Formula, Symmetry, Theory, Result
C3H9NO3S, P2_12_12_1, r²SCAN+rVV10, minimum H–N interatomic distance 1.03 Å; minimum C–H interatomic distance 1.09 Å; minimum O–S interatomic distance 1.46 Å
Sr3Ca2Cu, Immm, DFT-r2SCAN, minimum Sr–Cu interatomic distance 3.00 Å; minimum Sr–Ca interatomic distance 4.00 Å
TaNb2Si2, P4/mbm, DFT-r2SCAN, dNN(Si–Si) 2.42 Å; minimum Nb–Si interatomic distance 2.58 Å; minimum Ta–Si interatomic distance 2.64 Å
Sr11Os4O24, I41/a, DFT-r2SCAN, minimum Os–O interatomic distance 1.85 Å; minimum Sr–O interatomic distance 2.37 Å
La3YCu2O8, P4mm, r²SCAN+U, minimum Cu–O interatomic distance 1.98 Å; minimum Y–O interatomic distance 2.27 Å; minimum La–O interatomic distance 2.36 Å
RbHoP4O12, P2_1/c, DFT-r2SCAN, minimum P–O interatomic distance 1.48 Å; minimum Ho–O interatomic distance 2.27 Å; minimum Rb–O interatomic distance 2.90 Å
Sc2ZrPd3, Cmmm, DFT-r2SCAN, minimum Sc–Pd interatomic distance 2.86 Å; minimum Zr–Pd interatomic distance 2.86 Å
Au5Al4, Immm, DFT-r2SCAN, minimum Au–Al interatomic distance 2.68 Å; dNN(Au–Au) 2.72 Å
CsK3Tl2Cl6, C2/m, r²SCAN+rVV10, minimum K–Cl interatomic distance 3.05 Å; minimum Tl–Cl interatomic distance 3.17 Å; minimum Cs–Cl interatomic distance 3.35 Å
ZrTi2Nb, Pmma, DFT-r2SCAN, minimum Ti–Nb interatomic distance 2.77 Å; minimum Zr–Ti interatomic distance 2.96 Å
Cd(SH)2, P-1, r²SCAN+rVV10, minimum H–S interatomic distance 1.35 Å; minimum Cd–S interatomic distance 2.53 Å
KTbIn2Cl6, R3, r²SCAN+rVV10, minimum Tb–Cl interatomic distance 2.62 Å; minimum K–Cl interatomic distance 3.00 Å; minimum In–Cl interatomic distance 3.05 Å
CaY3Ir, P2_1/m, DFT-r2SCAN, minimum Y–Ir interatomic distance 2.86 Å; minimum Ca–Y interatomic distance 3.64 Å
CsTl2U3Se8, Cm, r²SCAN+rVV10, minimum U–Se interatomic distance 2.77 Å; minimum Tl–Se interatomic distance 3.00 Å; minimum Cs–Se interatomic distance 3.43 Å
BiNi2O4, Fd-3m, r²SCAN+U, minimum Ni–O interatomic distance 2.07 Å; minimum Bi–O interatomic distance 2.13 Å
ThP4O12, P-1, DFT-r2SCAN, minimum P–O interatomic distance 1.48 Å; minimum Th–O interatomic distance 2.35 Å